Calculated properties

As7BiGa8(110) (space group F-43m)
functional: RPBE
RPBE adsorption energy of H: 0.67 eV

PrCo2Ga (space group Pmma), (001) surface
functional: RPBE
RPBE adsorption energy of H: -0.22 eV
RPBE adsorption energy of N: -0.07 eV
DFT-RPBE ΔΔE_ads(H − N): -0.15 eV

Be4PPd5(100) (space group P4/mmm)
functional: RPBE
RPBE adsorption energy of H: -0.40 eV
RPBE adsorption energy of S: -1.82 eV
DFT-RPBE ΔΔE_ads(H − S): 1.42 eV

Ni4O3(110) (space group P2/m)
functional: RPBE
RPBE adsorption energy of H: -0.41 eV

Co7Cu2FeTe2(0001) (space group P-3m1), slab: large
functional: RPBE
RPBE adsorption energy of H: 0.86 eV
CO adsorption energy (RPBE): 0.14 eV
E_ads(H) − E_ads(CO) (RPBE): 0.72 eV

Pt2SnBi (space group P-6m2), (11-20) surface
functional: RPBE
RPBE adsorption energy of H: -0.18 eV

Th2Ir2Pt4Ga (space group P-1), (001) surface
functional: RPBE
RPBE adsorption energy of H: -0.19 eV
CH3 adsorption energy (RPBE): 1.24 eV
E_ads(H) − E_ads(CH3) (RPBE): -1.43 eV

Ga3NbPt12(114) (space group P4/mmm)
functional: RPBE
RPBE adsorption energy of H: -0.45 eV
CH3 adsorption energy (RPBE): 0.63 eV
E_ads(H) − E_ads(CH3) (RPBE): -1.08 eV

Ga2N3Ti4(0001) (space group P-3m1), slab: large
functional: RPBE
RPBE adsorption energy of H: -0.26 eV

Ag7Pd(111) (space group Fm-3m)
functional: RPBE
RPBE adsorption energy of H: -0.04 eV

C4Hf3Ta(01-18) (space group R-3m), slab: large
functional: RPBE
RPBE adsorption energy of H: -0.26 eV

PdPS (space group Pbcn), (100) surface, slab: large
functional: RPBE
RPBE adsorption energy of H: 1.36 eV
RPBE adsorption energy of S: 1.44 eV
DFT-RPBE ΔΔE_ads(H − S): -0.08 eV